Experimentally, Cu3AsSe4 (I-42m) has a density of 5.61 g/cm³. Calculations on famatinite-type Cu3AsSe4 with r2SCAN yield a mass per unit volume of 5.64 g/cm^3, an energy relative to competing phases of -7 meV atom⁻¹, a cohesive energy of 3.28 eV atom⁻¹ and a N(EF) of 0.24 per eV per atom.

Calculations on SrGd2O4 (strontium gadolinium oxide) (Pnma) with r2SCAN yield a mass per unit volume of 7.31 g/cm^3, an energy relative to competing phases of -1 meV atom⁻¹ and a cohesive energy of 6.54 eV atom⁻¹.